interstitial H near the interface of orthorhombic HfO2(100) on amorphous SiO2, 4.0 Å into the orthorhombic HfO2 from interface 2, bonded to 1 O at charge +1, bonded to 3 Hf at charge -2
functional: HISS
remark: one site in one model; one charge is only metastable; its depth differs with its charge; the same calculation in HSE06 missed its lab check
Fermi energy, from the orthorhombic HfO2 VBM, at which charge states -1 and -2 are equally stable: 7.00 eV

O vacancy near the o-HfO2(100)/a-Al2O3 interface, within a-Al2O3, 5.1 Å beyond interface 2, first shell of 3 Al
functional: DFT (r2SCAN)
remark: one site in one model; a metastable level in HSE06; the same calculation in HSE06 missed its lab check
Fermi energy, from the orthorhombic HfO2 VBM, at which charge states +1 and 0 are equally stable: 2.53 eV